DFT results

## Cr6Se2S7 (Cc)
r²SCAN+rVV10 results
bulk modulus B0: 93 GPa

## O5V2Zr (Cc, #9)
r²SCAN+U results
calculated minimum direct energy gap: 1.35 eV

## AsBa2FO4 (C2/m, #12)
DFT-r2SCAN results
calculated density: 5.37 g/cm3
energy above the lowest-energy combination of other phases: 85 meV per atom
cohesion energy: 5.15 eV/atom

## zinc titanium nitride (Pmc2_1, #26)
DFT-r2SCAN results
calculated density: 4.92 g/cm3
energy above the lowest-energy combination of other phases: 13 meV per atom
cohesion energy: 4.98 eV/atom